Simulation summary

hydroxylated α-cristobalite SiO2(101) (single silanols, 4.9 OH/nm²), band of the torsion of OH bonded to Si (one mode per cell) at the reacting site after the step O-HfCl3* + MeNH2 → O-HfCl2(NHMe)* + HCl (earlier: HfCl4 binds at O-H and loses Cl as HCl), simulation cell of 1.6 nm² by DFT-PBEsol (remark: not checked against measurements; another conformer than in r2SCAN+rVV10; the product may have lower forms; rough, from few k-points) → in-plane infrared intensity Ix + Iy per cell 29 km/mol
bare Si(001) slab with the (2×1) reconstruction, band of the rock of CH3 bonded to Si (mixed with the wag of SiH2 bonded to C and Ge; 2 modes per cell) at the reacting site after the step SiH3CH3(g) → SiH2CH3* + H* (at the two atoms of one dimer (bare Si and bare Ge)), simulation cell of 2.4 nm² by DFT-PBEsol (remark: not checked against measurements; the product may have lower forms) → IR intensity per cell from the dynamic dipole normal to the surface 100 km/mol